Computed values

## Co$_7$Ni$_2$Ir (C2/m, #12)
r2SCAN results
average QTAIM atomic volume of Co: 10.6 Å3
average QTAIM atomic volume of Ni: 11.0 Å3
average QTAIM atomic volume of Ir: 15.9 Å3

## TlAg2ICl2 (P21/m)
r²SCAN+rVV10 results
average QTAIM atomic volume of Tl: 31.3 Å3
average QTAIM atomic volume of Ag: 19.8 Å3
average QTAIM atomic volume of I: 40.6 Å3
average QTAIM atomic volume of Cl: 27.9 Å3

## Ca$_4$IrO$_6$ (R$\bar{3}$c, #167)
r2SCAN results
number of electrons in occupied 5d states per Ir atom: 6.8
band center ε_5d − E$_F$ of occupied Ir states: -3.85 eV
number of electrons in occupied 2p states per O atom: 5.2
band center ε_2p − E$_F$ of occupied O states: -3.67 eV

## LaPt2Ga (P63/mmc)
r2SCAN results
ε$_2$ at 3 eV excluding the intraband (Drude) term: 11
ε$_2$ at 5 eV excluding the intraband (Drude) term: 7.6

## CaPd$_4$As$_2$ (P4$_2$/mnm, #136)
r2SCAN results
CIE L*: 79
a* value: 2
b* value: 8
CIELAB chroma C*: 8

## LuZrSb (I4/mmm, #139)
r2SCAN results
average volume per atom: 24.4 Å^3/atom

## ZrPo (P6$_3$/mmc, #194)
r2SCAN results
mean Bader charge on zirconium atoms: 1.23 e
mean Bader charge on polonium atoms: -1.23 e

## SrMg$_3$ (Fm$\bar{3}$m, #225)
r2SCAN results
CIE L*: 86
a* value: 1
b* value: -2
CIELAB chroma C*: 2

## Ba$_3$MgRuIrO$_9$ (P$\bar{3}$m1, #164)
r2SCAN results
energy separation to the next valence band of the same spin: 0.00 eV

## Tb$_6$Ni$_2$Sn (Immm, #71)
r2SCAN results
electronic DOS at the Fermi energy: 0.85 per eV per atom

## Ag$_2$ZrCl$_6$ (R$\bar{3}$, #148)
r²SCAN+rVV10 shifted to the HSE06 gap results
index of refraction at 589 nm for light polarized perpendicular to the c-axis: 2.07
c-axis refractive index at 589 nm: 2.05

## Sc$_8$C$_2$N$_3$ (C2/m, #12)
r2SCAN results
intraband plasma frequency: 2.20 eV
rms electron group velocity at E$_F$: 2.97 ×10⁵ m/s
product of electrical resistivity ρ and carrier mean free path λ: 30.8 ×10⁻¹⁶ Ω m²
minimum unscreened plasma frequency: 1.56 eV
largest principal plasma frequency: 2.53 eV
ρ$_{0λ}$ along the best axis: 23.7 ×10⁻¹⁶ Ω m²

## LaPu2F11 (Ibam)
r²SCAN+U results
lanthanum electric field gradient (V$_{zz}$): 9.42 ×10²¹ V/m²
(V$_{xx}$ − V$_{yy}$)/V$_{zz}$ at the La site: 0.33
unsigned quadrupole coupling constant (QCC) of La: 46.9 MHz
highest-frequency La NQR line: 9.94 MHz

## ZrNiB4 (Pbam)
r2SCAN results
average volume per atom: 8.9 Å^3/atom

## NaCuMnTe$_3$ (P2$_1$/m, #11)
r²SCAN+rVV10 results
total magnetic moment per atom: 0.55 μ_B/atom

## Ti$_2$Si$_3$ (Fmmm, #69)
r2SCAN results
σ$_{abs}$/V for a small spherical nanoparticle in water at λ = 400–700 nm: 12 μm²/μm³
σ$_{abs}$/V for a small spherical nanoparticle in water at λ = 700–1350 nm: 4.7 μm²/μm³